DFT results

Within r²SCAN+rVV10, a (10-10) slab in vacuum with 5 cation layers cleaved from bulk wurtzite AlN (space group P6_3mc) (zero adsorbate coverage) (remark: not checked against measurements) is found to have a surface stress along the cell's 3.10 Å edge (positive if tensile) of -3.77 N/m, a surface stress perpendicular to the cell's 3.10 Å edge (positive if tensile) of -5.81 N/m and a magnitude of the shear surface stress along the cell's 3.10 Å edge of 0.00 N/m.
Within r²SCAN+rVV10//rev-vdW-DF2, the surface dissociation step CoI2* + * → CoI* + I* on Co/Si-terminated CoSi(100) (remark: this method puts whole depositions too far uphill; the energy of spin polarization is rev-vdW-DF2's; the slab's lower magnetic state isn't used) is found to have a reaction energy (each species adsorbed separately) of 0.73 eV.
Aluminum-site silver in monoclinic ordered In0.125Al0.875N (Cm) (ordered compound, not a random alloy, Wyckoff site 2a, 4 × N at d_avg = 1.91 Å) was studied in r2SCAN (remark: this charge state isn't settled), where its Bader charge of the Ag atom (defect charge +1) equals 0.73 e and its Bader charge of the Ag atom (defect charge 0) equals 0.65 e.
A Zn atom (bonded to 4 O; 3.81 Å from the defect) at an O vacancy (charge +2; the missing O was bonded to 2 In and 1 Zn; nearest metals Zn at 2.0 Å, In at 2.5 Å, In at 2.6 Å, Zn at 2.8 Å and Zn at 3.0 Å) in amorphous InGaZnO4 (cooled at 270 K/ps) was studied in r2SCAN (remark: such values missed their lab check; a learned potential made the glass; includes a lasting rearrangement of the glass), where its quadrupole coupling C_Q of ⁶⁷Zn equals 29.6 MHz and its field-gradient asymmetry η equals 0.76.
The reaction HfCp(OMe)3 → C8H13HfO3* + H* (by C-H scission; HfCp(OMe)3 = (cyclopentadienyl)trimethoxohafnium) at a full inhibitor layer of bis(dimethylamino)dimethylsilane (bound by SiMe2(NMe2)2 → SiC4H12N* + C2H6N*; 1.3 per nm²) on bare W(110) surface (1.48 nm² supercell, gas pressure 10 Pa) was studied in transition-state theory on r²SCAN+rVV10 (remark: not checked against measurements; assumes that the H is carried off; with estimated vibrations), where its log10 of the net rate per site in s⁻¹, ignoring competing reactions (150 °C) equals -13.8, its log10 of the net rate per site in s⁻¹, ignoring competing reactions (250 °C) equals -12.6 and its log10 of the net rate per site in s⁻¹, ignoring competing reactions (350 °C) equals -11.7.
Within r²SCAN on r²SCAN+rVV10 geometries, the reaction Si-O + HCl → Si-Cl + H-O of one molecule with one Si-O bond in porous OSG (SiCOH) with CH3/Si = 2/3 (Si27C18O45H54 cell) (lowest of all such bonds tested) (remark: the same calculation in r2SCAN+rVV10 missed its lab check on reaction energies; the glass is a bond-switching model) is found to have a reaction energy (from the free gas and the empty glass, negative if favourable) of -0.07 eV.
F(i) diffusion in osbornite (TiN) (path: the lowest for long-range travel) was studied in RPBE (remark: not checked against measurements), where its lowest principal value of the saddle's elastic dipole less the ground state's orientation average (positive if it expands the crystal) equals -16.0 eV, its middle principal value of the saddle's elastic dipole less the ground state's orientation average (positive if it expands the crystal) equals 8.7 eV and its highest principal value of the saddle's elastic dipole less the ground state's orientation average (positive if it expands the crystal) equals 18.5 eV.
Pt on Si's site in 4H-SiC (P63mc) (in its lowest form at each charge) was studied in r2SCAN (remark: not checked against measurements), where its relaxation volume (charge -1, Fermi level at the valence band top) equals 7.9 Å³, its relaxation volume (charge -1, Fermi level at the conduction band bottom) equals 7.5 Å³, its slope of the formation energy with tensile biaxial strain in the (001) plane (charge -1, Fermi level at the valence band top) equals -161 meV/% and its slope of the formation energy with tensile strain under uniaxial stress along [100] (charge -1, Fermi level at the valence band top) equals -65 meV/%.
tetragonal Co2YSi2 (I4/mmm) was studied in r²SCAN+SOC (remark: not checked against measurements), where its electron-phonon coupling constant λ equals 0.172, its transport electron-phonon coupling constant λ_tr (along a) equals 0.190, its transport electron-phonon coupling constant λ_tr (along c) equals 0.196 and its logarithmic average phonon energy ω_log equals 26.8 meV.
The recoil ejection of Al from the surface of bare Al(110) surface (kick along the outward normal to the Al atom, which has 7 Al-Al bonds to the surface and is outermost, 0.90 nm² cell at 0 K) was studied in RPBE on r²SCAN geometries (remark: the same calculation in r2SCAN missed its lab check on differences between elements' cohesive energies), where its frozen-atom removal energy (to take neutral Al far away with every atom frozen) equals 3.32 eV.
Within transition-state theory on rev-vdW-DF2//r²SCAN+rVV10, the reaction Hf-O-H* + Zr(NMe2)4 → Hf-O-Zr(NMe2)3* + HNMe2 (next cycle's ligand exchange; following O-H* + HfCl4 → O-HfCl3* + HCl and then O-HfCl3* + H2O → O-HfCl2(OH)* + HCl and then O-HfCl2(OH)* + H2O → O-HfCl(OH)2* + HCl and then O-HfCl(OH)2* + H2O → O-Hf(OH)3* + HCl; the grafted Hf is bonded to one O and one OH of the surface) on α-cristobalite SiO2(101) with single silanols (one OH per surface Si) at 4.9 per nm² (in-plane supercell area 1.63 nm²) (remark: r2SCAN+rVV10 missed its lab check on barriers; the products lie above the transition state) is found to have a log10 of the rate constant of crossing the barrier in s⁻¹ (from the adsorbed state, 100 °C) of 11.6, a log10 of the rate constant of crossing the barrier in s⁻¹ (from the adsorbed state, 200 °C) of 11.8, a log10 of the rate constant of crossing the barrier in s⁻¹ (from the adsorbed state, 300 °C) of 12.0 and a log10 of the rate constant of crossing the barrier in s⁻¹ (from the adsorbed state, 400 °C) of 12.1.
Within r²SCAN on r²SCAN+rVV10 geometries, an O atom (bonded to H and O) of intact adsorbed H2O2 on adsorbate-free Si(100) with buckled Si-Si dimers in a p(2×2) arrangement (surface concentration Γ = 0.85 nm⁻²) (remark: at best metastable, as a reacted form is lower) is found to have a Bader charge of O (ground state) of -0.56 e.